Calculated properties

Mo3Nb3PbSi in R3
functional: PBEsol
electronic density of states near the Fermi level (within about 0.4 eV): 0.483 states/eV per atom

Ca2CuPt3 in R-3m, Co_Cu, 1 in 4
functional: HISS
electronic density of states near the Fermi level (within about 0.4 eV): 0.371 states/eV per atom
spin polarization around the Fermi energy: -1.08 %
total spin magnetic moment of the cell: 2.25 μB
maximum local spin moment: 2.031 μB

ZrCoGe in Pnma, (010) surface, 7.8 Å film
functional: HSE06
remark: doubtful: it includes the strain energy of another functional's geometry
surface energy: 2.36 J/m²

Mg5Zr4 in I4/mmm
functional: SevenNet-l3i5 (machine-learned potential)
remark: without LO-TO splitting
highest-frequency Γ mode without LO–TO splitting: 245 cm-1

Cu5O8Zn in F-43m, neutral O_i, 28-atom cell
functional: r2SCAN
maximum host-atom displacement Δr_max: 0.748 Å

C2TaZr in R-3m, neutral V_C (next to 6 Ta), 32-atom cell, from the pure elements
functional: r²SCAN+SOC
defect formation enthalpy ΔHf: 0.85 eV

Co4NiPd(110) slab in Amm2, 4.3 Å film
functional: HSE06
remark: doubtful: it includes the strain energy of another functional's geometry
surface energy: 1.41 J/m²

D022 Al3Nb, Sn_Al (site 1 of 2), 1 in 27
functional: r2SCAN
ΔE_sub: 1.48 eV

Hf2Zr2N3 in C2/m, (001) surface, 10.8 Å film
functional: HSE12s+SOC
electronic density of states near the Fermi level (within about 0.2 eV): 0.327 states/eV per atom

OSc3Zn in Pm-3m
functional: r²SCAN+rVV10
electronic density of states near the Fermi level (within about 0.4 eV): 0.432 states/eV per atom

S3SeTe3Zn7 in Cm
functional: r2SCAN
ΔHf: -0.74 eV per atom

Ag5In3 in Cmmm, Au_Ag (site 1 of 3), 1 in 20
functional: r2SCAN
ΔE_sub: -0.24 eV

C3Ge7Si4 in R3m, neutral V_Ge (site 2 of 7), 42-atom cell, from the pure elements
functional: PET-OMAD-S (machine-learned potential)
defect formation enthalpy ΔHf: 0.73 eV

SrAlSiH in P3m1, (11-20) surface, 16.8 Å film
functional: r²SCAN+D3(BJ)
surface energy: 1.16 J/m²

ordered Sn0.4375Ge0.5625 in P1
functional: optB86b-vdW
calculated HOMO-LUMO gap: 0.000 eV

Hf2S4Se2V in C2/m, freestanding sheet, 1 layer
functional: r²SCAN+rVV10
remark: doubtful: it includes the strain energy of another functional's geometry
ΔHf: -1.40 eV per atom

AgGaZn2(110) slab in P4/mmm, 4.8 Å film
functional: r2SCAN
remark: doubtful
WF: 4.43 eV

Al2CoIr(110) slab in P4/mmm, 4.1 Å film
functional: HSE06
remark: doubtful
total magnetic moment per atom: 0.40 Bohr magnetons per atom

Cs2CdGeS3O in P1
functional: HSE06
average volume per atom: 28.6 A^3/atom

Cd3S2Te2Zn in Pmm2, P_Te (next to 2 Cd and 2 Zn), 1 in 8
functional: HSE06
calculated largest energy gap near the Fermi level: 1.207 eV
calculated HOMO-LUMO gap: 0.000 eV

As4Ru6Y in P-6m2, Si_As (9-fold site), 1 in 12
functional: vdW-DF3-opt1
ΔE_sub: -0.92 eV

MoS2Te2W in Pm
functional: HSE06
calculated Eg: 1.03 eV

Ir8Mo, thin film exposing the (100) face, about 8 Å thick ({110} on the underlying cubic axes), with Co for the outermost Ir
functional: HSE06
calculated Eg: 0.00 eV

BrCl3Cs2Mg in Immm
functional: PBEsol
εs: 8.0

ordered HfSe0.5Te1.5 in Pm
functional: r2SCAN
electronic density of states near the Fermi level (within about 0.2 eV): 0.105 states/eV per atom

CdPb2Te3 in Immm, neutral Te_Pb, 30-atom cell
functional: r2SCAN
mean outward displacement of first-shell atoms from the defect site: -0.021 Å
maximum host-atom displacement Δr_max: 0.213 Å

Co3Rh2 in R-3m
functional: SevenNet-0 (machine-learned potential)
average volume per atom: 12.2 A^3/atom

Ca2MgO3(11-20) slab in P-3m1, 9.7 Å film
functional: r2SCAN
electron affinity χ: 1.15 eV

Ir4Rh3 in Fmmm
functional: r2SCAN
lattice parameter along the a axis: 3.825 Å
unit-cell edge length b: 3.826 Å
c-axis length: 26.78 Å
D_calc: 18.26 g cm⁻³
average distance from each atom to its closest neighbor: 2.693 Å
mean separation ⟨d⟩ between rhodium and its 12 closest neighbors: 2.711 Å

HfSb2ScTi2(100) slab in I4mm, 9.9 Å film
functional: r²SCAN+SOC
electronic density of states near the Fermi level (within about 0.2 eV): 1.063 states/eV per atom

Al2As4In3Sb(010) slab in Imm2, 4.3 Å film
functional: HSE06
surface energy: 0.48 J/m²

I2Sr(010) slab in Pbca, 22.7 Å film
functional: TM
electron affinity χ: 2.74 eV